Calculated properties

At the HISS level, CrPtF6 (chromium platinum fluoride) (space group P-1, triclinic) (↑↓↑↓ spin stacking of (100) planes) shows a calculated electronic band gap of 3.90 eV. At the PET-MAD-S 1.6 (machine-learned potential) level, Al4Ga2P3Sb3 (space group P-4m2, tetragonal) (P-4m2-type order, 22% pairs of dissimilar atoms) shows a formation enthalpy of -0.38 eV atom⁻¹.